r²SCAN predicts that Pt₅InSi(111) surface in P4/mmm has an E_vac − EF of 4.94 eV. r²SCAN predicts that Nb₃GeN in Cmcm has a volume of 14.5 Å^3/atom. GGA-PBEsol predicts that Sc₂Pt₃Si₂ in Pbam has an enthalpy of formation of -1.25 eV per atom. r²SCAN predicts that Mg3Cd in P63/mmc has a smallest principal plasma frequency of 5.65 eV, a largest principal value of the plasma frequency tensor of 6.14 eV, an rms Fermi velocity of 9.87 10⁵ m/s, a ρλ product of 14.3 10⁻¹⁶ Ω m², a ρ × λ (best axis) of 13.9 10⁻¹⁶ Ω m² and a (ρλ)_max (worst axis) of 15.3 10⁻¹⁶ Ω m². a calculation of effective masses (r2SCAN on HSE06's structure, without spin-orbit coupling) gives α-LiGaO2 in R-3m a r2SCAN-calculated average mh* of 1.56 m_0, a DOS effective mass of electrons mde of 0.43 m_0, a lightest principal electron mass of 0.38 m_0, a maximum directional electron effective mass of 0.58 m_0, a CB to CB+1 separation ΔE at the CBM k-point of 2.99 eV and a hole density-of-states effective mass of 11.04 m_0. r²SCAN predicts that BaAgP in P6₃/mmc has a lattice thermal conductivity along the most conductive direction at 300 K (BTE, r2SCAN) of 3.92 W m⁻¹ K⁻¹, a r2SCAN BTE mean free path Λ50 at 50% thermal conductivity accumulation at 300 K of 18.5 nm and an isotropic average of the lattice thermal conductivity tensor at 300 K without isotopic disorder (phonon Boltzmann equation, r2SCAN meta-GGA) of 3.79 W m⁻¹ K⁻¹. HSE predicts that SmSI-type hafnium nitride chloride has a calculated E_gap of 3.22 eV. Experiment gives HfNCl (R-3m) a band gap of 3.5 eV (β, indirect, approximate). r²SCAN predicts that CaPtSi(110) surface in P2₁3 has an E_vac − EF of 2.92 eV. r²SCAN predicts that β-W-type Nb₃In has a calculated E_gap of 0.00 eV. Experiment gives it a band gap of 0 eV (a metal, no gap). r²SCAN predicts that Hf₂AuH₂ in I4/mmm has a total magnetic moment per atom of 0.00 μB/atom. r2SCAN+rVV10 predicts that Cs₂KLuCl₆ in Fm3̄m has a G of 10 GPa and a Young's modulus (Y) of 26 GPa. r2SCAN+rVV10 predicts that sodium antimony disulfide in R3̄m has a conduction-band effective mass of 0.29 m_0.